Simulation summary

WMoO6 in Cmm2 was studied in DFT-r2SCAN, where its heat of formation equals -2.21 eV atom⁻¹.